Computed values

[DFT (PBE)] hexagonal GdRh5 intermetallic [P6/mmm]: density = 10.86 g/cm³, energy above competing phases = 68 meV/atom, cohesive energy = 5.68 eV/atom, states at Fermi level = 1.35 per eV per atom